Simulation summary

MnCoAlSi (space group F-43m) was studied in revPBE (remark: doubtful), where its average DOS within approximately ±0.4 eV of the Fermi level equals 0.692 states/eV per atom.

Within r²SCAN, F substituting for O in IrO2 (space group P42/mnm) (1 in 16) is found to have an average DOS within approximately ±0.4 eV of the Fermi level of 0.463 states/eV per atom.

Within r²SCAN, neutral antisite Nb on the Pt sublattice (NbPt) in A15 Nb$_3$Pt (32-site supercell) is found to have an average DOS within approximately ±0.4 eV of the Fermi level of 0.882 states/eV per atom.

Ge substituting for B (GeB) (site 3 of 5) in Al1 B5 Sb6 (space group P3m1, no. 156) (1-in-20 replacement) was studied in GGA-PBEsol (remark: doubtful), where its average DOS within approximately ±0.4 eV of the Fermi level equals 0.140 states/eV per atom.

Within r2SCAN+rVV10, C2 Mo3 N4 Ti3 (space group P3m1, no. 156) is found to have an average DOS within approximately ±0.4 eV of the Fermi level of 0.400 states/eV per atom.

Within GGA-PBEsol, a neutral C vacancy (VC) in Be1 C1 Te1 Ti1 (space group R3m, no. 160) (28-site supercell) is found to have an average DOS within approximately ±0.4 eV of the Fermi level of 0.486 states/eV per atom.

Within GGA-PBE, B substituting for C (BC) in Mo$_2$GaC MAX phase (space group P6$_3$/mmc, no. 194) (ε$_{biaxial}$ = -0.75%, strain plane (0001) in the ordered-cell basis, B doping level 12.5%) is found to have an average DOS within approximately ±0.4 eV of the Fermi level of 0.559 states/eV per atom.

Within LDA (VWN), Zn substituting for Al (ZnAl) in rock-salt aluminum arsenide (space group Fm$\bar{3}$m, no. 225) (doped with 12.5% zinc) (remark: doubtful: the k-mesh, or the interpolation on it, may be too coarse) is found to have an average DOS within approximately ±0.4 eV of the Fermi level of 0.413 states/eV per atom.

A neutral Si vacancy (VSi) (site 2 of 4) in Nb1 Si4 Ti1 (space group Amm2, no. 38) (30-site supercell) was studied in r²SCAN, where its average DOS within approximately ±0.4 eV of the Fermi level equals 0.307 states/eV per atom.

Fe2 Ni1 Pt5 (space group I4/mmm, no. 139) was studied in BLYP, where its average DOS within approximately ±0.4 eV of the Fermi level equals 1.023 states/eV per atom, its spin polarisation in the vicinity of the Fermi level equals -50.90 % and its maximum site-projected spin moment equals 3.100 μB.

Within GGA-PBEsol, In substituting for Si (InSi) (next to 8 Mo and 2 Si) in tetragonal pentamolybdenum trisilicide (doped with 8.33% indium) is found to have an average DOS within approximately ±0.4 eV of the Fermi level of 0.616 states/eV per atom.

TiSi (space group Cmmm) was studied in r²SCAN, where its average DOS within approximately ±0.4 eV of the Fermi level equals 0.547 states/eV per atom.

Heusler Ni$_2$MnSi was studied in GGA-PBEsol, where its average DOS within approximately ±0.4 eV of the Fermi level equals 0.660 states/eV per atom, its spin polarisation in the vicinity of the Fermi level equals -24.26 % and its maximum site-projected spin moment equals 3.195 μB.

Within r²SCAN, As1 Fe3 Pt3 Sb2 (space group P$\bar{6}$, no. 174) is found to have an average DOS within approximately ±0.4 eV of the Fermi level of 0.646 states/eV per atom, a spin polarisation in the vicinity of the Fermi level of -41.88 % and a maximum site-projected spin moment of 2.973 μB.

Fe substituting for Pt (FePt) in Cu2 Pt1 (space group P$\bar{3}$m1, no. 164) (1-in-9 replacement) was studied in GGA-PBE, where its average DOS within approximately ±0.4 eV of the Fermi level equals 0.436 states/eV per atom, its spin polarisation in the vicinity of the Fermi level equals -6.61 %, its total spin magnetic moment of the cell equals 3.016 μB and its maximum site-projected spin moment equals 2.839 μB.

Cu1 O8 Rh4 Zn1 (space group F$\bar{4}$3m, no. 216) was studied in PW91, where its average DOS within approximately ±0.4 eV of the Fermi level equals 0.387 states/eV per atom.